Calculated properties

Q: What does r2SCAN on r2SCAN+rVV10 geometries give for an N atom (in a molecule with no bond to the surface; bonded to 2 C; accepting an H bond from O) of intact adsorbed 1,2,4-triazole on α-cristobalite SiO2(101) with 4.9 single silanols per nm² (coverage 0.61 per nm²)?
A: The Bader effective charge of nitrogen in the ground state is -1.28 e, the Bader atomic charge q(N) in the core-hole final state, hole charge counted is -1.13 e and the core-hole-induced increase in the adsorbate's Bader electron count (overestimates CT) is 0.11.